Calculations on a Zn atom (bonded to 4 O; 2.55 Å from the defect) at an O vacancy holding two H (charge +2; as one H on metal and a hydroxyl; the missing O was bonded to 2 In, 1 Ga and 1 Zn; nearest metals Ga at 1.7 Å, Zn at 2.2 Å, In at 2.3 Å, In at 2.3 Å and In at 3.7 Å) in a-InGaZnO4 cooled at a rate of 270 × 10¹² K/s with LAK on r2SCAN geometries (remark: such values missed their lab check; a learned potential made the glass) yield a quadrupole coupling C_Q of ⁶⁷Zn of -36.8 MHz.